compound  space group  method  remark  mixing energy relative to BaScAuTe<sub>3</sub> and BaLuAuTe<sub>3</sub> in the Cmcm structure [meV per atom]
Ba<sub>2</sub>LuScAu<sub>2</sub>Te<sub>6</sub>  C2/m  SevenNet-l3i5 (machine-learned potential)  doubtful: the cell and its end members may not have kept one structure  -0.563